wurtzite zinc oxide (space group P6$_{3}$mc), Na–In defect pair (NaZn–InZn), charge 0, Cs symmetry, atom: the defect's Na, with 4 O as neighbours / r2SCAN / on-site IFC along the stiffest principal axis (rest of the lattice fixed) 8.06 eV/Å² / on-site force constant along the intermediate principal axis (all other atoms fixed) 7.54 eV/Å² / on-site IFC (softest axis, other atoms fixed) 5.72 eV/Å²
2H-molybdenum disulphide, O dopant on a S site (OS), 2H polytype, at the measured lattice, charge 0, C3v symmetry, atom: the defect's O, with 3 Mo as neighbours / r2SCAN / on-site IFC along the stiffest principal axis (rest of the lattice fixed) 16.1 eV/Å² / on-site force constant along the intermediate principal axis (all other atoms fixed) 12.8 eV/Å² / on-site IFC (softest axis, other atoms fixed) 12.6 eV/Å²
zinc-blende gallium arsenide (space group F-43m), H–Mg defect pair (H$_\text{i}$–Mg$_\text{Ga}$), charge 0, Cs symmetry, atom: the defect's Mg, with 1 H and 3 As as neighbours / r2SCAN (remark: the cell may be too small) / on-site IFC along the stiffest principal axis (rest of the lattice fixed) 10.4 eV/Å² / on-site force constant along the intermediate principal axis (all other atoms fixed) 9.41 eV/Å² / on-site IFC (softest axis, other atoms fixed) 3.27 eV/Å²
cubic yttria (space group Ia-3), H–H defect pair (H$_\text{i}$–H$_\text{i}$), charge 0, C1 symmetry, atom: the defect's H nearest to O, with 1 O and 3 Y as neighbours / r2SCAN (remark: the structure may be metastable in r2SCAN) / on-site IFC along the stiffest principal axis (rest of the lattice fixed) 40.7 eV/Å² / on-site force constant along the intermediate principal axis (all other atoms fixed) 3.06 eV/Å² / on-site IFC (softest axis, other atoms fixed) 2.08 eV/Å² / harmonic ZPE(H) − ZPE(D) 88 meV
cuprite (copper(I) oxide), H–vacancy defect pair (H$_\text{i}$–v$_\text{Cu}$), charge 0, C3v symmetry, atom: the defect's H, with 1 O as neighbours / r2SCAN (remark: may depend on the cell's size and k-points) / on-site IFC along the stiffest principal axis (rest of the lattice fixed) 20.8 eV/Å² / on-site force constant along the intermediate principal axis (all other atoms fixed) 4.76 eV/Å² / on-site IFC (softest axis, other atoms fixed) 4.75 eV/Å² / harmonic ZPE(H) − ZPE(D) 82 meV
cubic diamond (carbon), Si–N defect pair (SiC–NC), charge -1, Cs symmetry, atom: the defect's N, with 2 C and 1 Si as neighbours / r2SCAN / on-site IFC along the stiffest principal axis (rest of the lattice fixed) 67.2 eV/Å² / on-site force constant along the intermediate principal axis (all other atoms fixed) 65.4 eV/Å² / on-site IFC (softest axis, other atoms fixed) 18.6 eV/Å²
4H-silicon carbide, C–S defect pair (C$_\text{i}$–S$_\text{C}$), 4H polytype, charge +1, C1 symmetry, atom: the defect's C, with 1 C and 3 Si as neighbours / r2SCAN / on-site IFC along the stiffest principal axis (rest of the lattice fixed) 60.4 eV/Å² / on-site force constant along the intermediate principal axis (all other atoms fixed) 24.6 eV/Å² / on-site IFC (softest axis, other atoms fixed) 5.54 eV/Å²
2H-aluminum nitride, Si dopant on an Al site (SiAl), charge -1, Cs symmetry, atom: the defect's Si, with 3 N and 2 Al as neighbours / r2SCAN / on-site IFC along the stiffest principal axis (rest of the lattice fixed) 29.5 eV/Å² / on-site force constant along the intermediate principal axis (all other atoms fixed) 27.4 eV/Å² / on-site IFC (softest axis, other atoms fixed) 14.5 eV/Å²
alpha-tin monoxide, H–F defect pair (H$_\text{i}$–F$_\text{O}$), charge +2, C1 symmetry, atom: the defect's F, with 4 Sn, 4 O and 1 H as neighbours / r2SCAN / on-site IFC along the stiffest principal axis (rest of the lattice fixed) 7.46 eV/Å² / on-site force constant along the intermediate principal axis (all other atoms fixed) 3.51 eV/Å² / on-site IFC (softest axis, other atoms fixed) 1.58 eV/Å²
h-boron nitride, vacancy–O defect pair (VB–ON), at the measured lattice, charge -2, C2 symmetry, atom: the defect's O, with 2 B as neighbours / r2SCAN / on-site IFC along the stiffest principal axis (rest of the lattice fixed) 55.1 eV/Å² / on-site force constant along the intermediate principal axis (all other atoms fixed) 26.5 eV/Å² / on-site IFC (softest axis, other atoms fixed) 5.17 eV/Å²
fluorite calcium fluoride, F–Na defect pair (F$_\text{i}$–Na$_\text{Ca}$), charge 0, Cs symmetry, atom: the defect's Na, with 7 F as neighbours / r2SCAN (remark: the structure may be metastable in r2SCAN; the structure changed as it relaxed) / on-site IFC along the stiffest principal axis (rest of the lattice fixed) 7.18 eV/Å² / on-site force constant along the intermediate principal axis (all other atoms fixed) 3.40 eV/Å² / on-site IFC (softest axis, other atoms fixed) 1.76 eV/Å²
alpha-beryllium oxide, F–B defect pair (FO–BBe), charge +1, Cs symmetry, atom: the defect's F, with 3 Be as neighbours / r2SCAN / on-site IFC along the stiffest principal axis (rest of the lattice fixed) 12.9 eV/Å² / on-site force constant along the intermediate principal axis (all other atoms fixed) 11.9 eV/Å² / on-site IFC (softest axis, other atoms fixed) 11.2 eV/Å²
ferroelectric orthorhombic hafnia, H–Ta defect pair (H$_\text{i}$–Ta$_\text{Hf}$), charge 0, C1 symmetry, atom: the defect's H, with 1 Ta, 5 O and 1 Hf as neighbours / r2SCAN / on-site IFC along the stiffest principal axis (rest of the lattice fixed) 12.4 eV/Å² / on-site force constant along the intermediate principal axis (all other atoms fixed) 5.85 eV/Å² / on-site IFC (softest axis, other atoms fixed) 5.20 eV/Å² / harmonic ZPE(H) − ZPE(D) 77 meV
bixbyite indium(III) oxide (space group Ia-3), vacancy–Si defect pair (VIn–SiIn), charge -2, C1 symmetry, atom: the defect's Si, with 4 O as neighbours / r2SCAN / on-site IFC along the stiffest principal axis (rest of the lattice fixed) 43.0 eV/Å² / on-site force constant along the intermediate principal axis (all other atoms fixed) 38.8 eV/Å² / on-site IFC (softest axis, other atoms fixed) 26.6 eV/Å²
diamond-cubic Ge (space group Fd-3m), C on Ge's site next to N on Ge's site, at the measured lattice, charge -3, C1 symmetry, atom: the defect's C, with 1 N and 2 Ge as neighbours / r2SCAN / on-site IFC along the stiffest principal axis (rest of the lattice fixed) 64.8 eV/Å² / on-site force constant along the intermediate principal axis (all other atoms fixed) 13.9 eV/Å² / on-site IFC (softest axis, other atoms fixed) 6.68 eV/Å²
sphalerite zinc telluride, H–H defect pair (H$_\text{i}$–H$_\text{i}$), charge 0, nearly D2d symmetry, atom: one of the defect's two H, with 1 H as neighbours / r2SCAN / on-site IFC along the stiffest principal axis (rest of the lattice fixed) 33.7 eV/Å² / on-site force constant along the intermediate principal axis (all other atoms fixed) 0.86 eV/Å² / on-site IFC (softest axis, other atoms fixed) 0.44 eV/Å² / harmonic ZPE(H) − ZPE(D) 54 meV
zinc-blende SiGe, F–P defect pair (F$_\text{i}$–P$_\text{Ge}$), an ordered alloy, charge 0, C3v symmetry, atom: the defect's P, with 4 Si as neighbours / r2SCAN / on-site IFC along the stiffest principal axis (rest of the lattice fixed) 11.8 eV/Å² / on-site force constant along the intermediate principal axis (all other atoms fixed) 11.8 eV/Å² / on-site IFC (softest axis, other atoms fixed) 7.69 eV/Å²
wurtzite gallium nitride (space group P6$_{3}$mc), N-on-Ga antisite (NGa), charge +3, Cs symmetry, atom: the defect's N, with 3 N as neighbours / r2SCAN / on-site IFC along the stiffest principal axis (rest of the lattice fixed) 46.3 eV/Å² / on-site force constant along the intermediate principal axis (all other atoms fixed) 33.1 eV/Å² / on-site IFC (softest axis, other atoms fixed) 21.4 eV/Å²
alpha-aluminum oxide (space group R-3c), O–Y defect pair (O$_\text{i}$–Y$_\text{Al}$), charge 0, C1 symmetry, atom: the defect's O, with 1 O, 1 Al and 1 Y as neighbours / r2SCAN / on-site IFC along the stiffest principal axis (rest of the lattice fixed) 44.8 eV/Å² / on-site force constant along the intermediate principal axis (all other atoms fixed) 24.4 eV/Å² / on-site IFC (softest axis, other atoms fixed) 8.85 eV/Å²
ZB indium phosphide, P–C defect pair (PIn–CP), charge +1, C3v symmetry, atom: the defect's P, with 1 C and 3 P as neighbours / r2SCAN (remark: further local modes may be missing) / on-site IFC along the stiffest principal axis (rest of the lattice fixed) 17.1 eV/Å² / on-site force constant along the intermediate principal axis (all other atoms fixed) 11.0 eV/Å² / on-site IFC (softest axis, other atoms fixed) 11.0 eV/Å²
sphalerite (zinc sulphide), H–vacancy defect pair (H$_\text{i}$–v$_\text{S}$), charge +1, C2v symmetry, atom: the defect's H, with 2 Zn as neighbours / r2SCAN / on-site IFC along the stiffest principal axis (rest of the lattice fixed) 4.90 eV/Å² / on-site force constant along the intermediate principal axis (all other atoms fixed) 2.31 eV/Å² / on-site IFC (softest axis, other atoms fixed) 1.43 eV/Å² / harmonic ZPE(H) − ZPE(D) 46 meV
zinc-blende AlAs (space group F-43m), vacancy of As next to interstitial H, charge -1, Cs symmetry, atom: the defect's H, with 2 Al as neighbours / r2SCAN / on-site IFC along the stiffest principal axis (rest of the lattice fixed) 10.7 eV/Å² / on-site force constant along the intermediate principal axis (all other atoms fixed) 1.03 eV/Å² / on-site IFC (softest axis, other atoms fixed) 0.90 eV/Å² / harmonic ZPE(H) − ZPE(D) 49 meV
2H-WS2 (space group P63/mmc), C on S's site next to C on S's site, 2H polytype, at the measured lattice, charge 0, D3h symmetry, atom: one of the defect's two C, with 1 C and 3 W as neighbours / r2SCAN / on-site IFC along the stiffest principal axis (rest of the lattice fixed) 21.1 eV/Å² / on-site force constant along the intermediate principal axis (all other atoms fixed) 20.9 eV/Å² / on-site IFC (softest axis, other atoms fixed) 16.5 eV/Å²
monoclinic zirconium dioxide (space group P2$_{1}$/c), La–C defect pair (LaZr–CO), charge -1, at a 4-fold site of O, C1 symmetry, atom: the defect's C, with 1 O, 3 Zr and 1 La as neighbours / r2SCAN / on-site IFC along the stiffest principal axis (rest of the lattice fixed) 29.4 eV/Å² / on-site force constant along the intermediate principal axis (all other atoms fixed) 17.5 eV/Å² / on-site IFC (softest axis, other atoms fixed) 11.4 eV/Å²
zinc-blende GaP (space group F-43m), N on P's site next to a vacancy of P, charge +1, C1 symmetry, atom: the defect's N, with 4 Ga as neighbours / r2SCAN / on-site IFC along the stiffest principal axis (rest of the lattice fixed) 14.3 eV/Å² / on-site force constant along the intermediate principal axis (all other atoms fixed) 10.4 eV/Å² / on-site IFC (softest axis, other atoms fixed) 9.01 eV/Å²
HZO (space group Pc), Mg–C defect pair (MgHf–CO), polar orthorhombic phase, Hf and Zr in alternate (001) planes, charge -2, at a 3-fold site of O, C1 symmetry, atom: the defect's C, with 1 O, 2 Zr, 1 Hf and 1 Mg as neighbours / r2SCAN / on-site IFC along the stiffest principal axis (rest of the lattice fixed) 23.5 eV/Å² / on-site force constant along the intermediate principal axis (all other atoms fixed) 17.7 eV/Å² / on-site IFC (softest axis, other atoms fixed) 11.2 eV/Å²
alpha-quartz GeO2 (space group P3121), P on Ge's site next to a vacancy of Ge, charge -1, C1 symmetry, atom: the defect's P, with 4 O as neighbours / r2SCAN (remark: further local modes may be missing) / on-site IFC along the stiffest principal axis (rest of the lattice fixed) 87.2 eV/Å² / on-site force constant along the intermediate principal axis (all other atoms fixed) 49.5 eV/Å² / on-site IFC (softest axis, other atoms fixed) 45.0 eV/Å²
zircon (ZrSiO$_{4}$), H–P defect pair (H$_\text{i}$–P$_\text{Si}$), charge 0, Cs symmetry, atom: the defect's H, with 1 P as neighbours / r2SCAN / on-site IFC along the stiffest principal axis (rest of the lattice fixed) 24.4 eV/Å² / on-site force constant along the intermediate principal axis (all other atoms fixed) 8.10 eV/Å² / on-site IFC (softest axis, other atoms fixed) 4.10 eV/Å² / harmonic ZPE(H) − ZPE(D) 90 meV